Calculated properties

ordered InBr$_{0.5}$Cl$_{0.5}$ (space group #26)
functional: derived from HSE06 and from an estimate of the branch point (r2SCAN+rVV10)
shifted branch point energy E$_{BP}$ measured from the valence band edge: 0.41 eV

Cd$_3$Sr$_5$Sb$_3$F$_7$ (space group #129)
functional: derived from HSE06 and from an estimate of the branch point (r2SCAN+rVV10)
shifted branch point energy E$_{BP}$ measured from the valence band edge: -0.68 eV